Simulation summary

Q: What does WC give for the neutral S self-interstitial (S_i) in orthorhombic CoAsS (space group #31) (24-atom host supercell)?
A: The DOS within ~0.4 eV of EF is 0.357 states/eV per atom, the spin polarization around the Fermi energy is -4.47 %, the total spin moment per cell is 0.579 μB and the maximum site-projected spin moment is 0.400 μB.

Task: estimate the r²SCAN+D3(BJ)-ATM result for neutral Mg on the Ag site (Mg_Ag) (next to 6 Ag, 2 Al and 6 Mg) in monoclinic Mg5Ag6Al (space group #12) (24-atom host supercell).
Answer: DOS within ~0.4 eV of EF 0.258 states/eV per atom

Q: What does r²SCAN+SOC give for MoWRh6Al4 (space group I4/mmm)?
A: The DOS within ~0.4 eV of EF is 0.379 states/eV per atom.

Q: What does DFT (LDA) give for Ag3Pt2Cu3 (space group C2/m)?
A: The DOS within ~0.4 eV of EF is 0.368 states/eV per atom.

Task: estimate the DFT-PBEsol result for Ca3Mg3Ni4O12 (space group Cmmm).
Answer: DOS within ~0.4 eV of EF 0.378 states/eV per atom, spin polarization around the Fermi energy 9.47 % and maximum site-projected spin moment 0.647 μB

Task: estimate the DFT-r2SCAN result for Ir incorporated on the Ga sublattice (Ir_Ga) in L21 FeCo2Ga (sublattice concentration 1/8).
Answer: DOS within ~0.4 eV of EF 0.355 states/eV per atom, spin polarization around the Fermi energy -3.44 %, total spin moment per cell 46.02 μB and maximum site-projected spin moment 3.031 μB

Task: estimate the DFT-HSE06 result for triclinic Co7Al11Ge (space group #2) (long dopant–dopant distance).
Answer: DOS within ~0.4 eV of EF 0.192 states/eV per atom

Task: estimate the AM05 result for La2Ni4GeSi3 (space group P-4m2).
Answer: DOS within ~0.4 eV of EF 0.647 states/eV per atom

Task: estimate the DFT-PBEsol result for Cu substituting for Sn in L12 Pt3Sn (space group Pm-3m) (12.5% Cu).
Answer: DOS within ~0.4 eV of EF 0.509 states/eV per atom

Q: What does HSE03 give for a neutral Ba vacancy in Ba2IrAgN (space group P4/mmm) (30-atom cell)?
A: The DOS within ~0.4 eV of EF is 0.353 states/eV per atom.

Task: estimate the optPBE-vdW result for Al substituting for In (site 3 of 3) in Sc3In5 (space group Cmmm) (1 in 20).
Answer: DOS within ~0.4 eV of EF 0.652 states/eV per atom

Task: estimate the DFT-HSE06 result for Pt substituting for Au (next to 8 Au and 4 Cu) in Au4Cu (space group I4/mmm) (1 in 20) (remark: doubtful: the k-mesh, or the interpolation on it, may be too coarse).
Answer: DOS within ~0.4 eV of EF 0.210 states/eV per atom

Task: estimate the DFT-HSE06 result for tetragonal Ni2InBi3 (space group #132).
Answer: DOS within ~0.4 eV of EF 0.398 states/eV per atom

Q: What does HISS give for Ag incorporated on the Pd sublattice (Ag_Pd) (next to 2 Cu, 2 In and 8 Pd) in tetragonal Pd6CuIn (space group #123) (sublattice concentration 1/24)?
A: The DOS within ~0.4 eV of EF is 0.488 states/eV per atom.

Q: What does DFT (LDA) give for tetragonal ZrCo2Zn (space group #123)?
A: The DOS within ~0.4 eV of EF is 0.354 states/eV per atom.

Task: estimate the SCAN result for neutral Zr on the Al site (Zr_Al) in trigonal ZrRuAl (space group #157) (27-atom host supercell).
Answer: DOS within ~0.4 eV of EF 0.627 states/eV per atom